Simulation summary

We ran r2SCAN+D3(BJ) on PtTeSe4 [P-1] and found that its volume per atom is 24.6 Å^3/atom.

When HfCs2Cl5I [#107] is calculated with HSE06, the volume per atom is 36.5 Å^3/atom.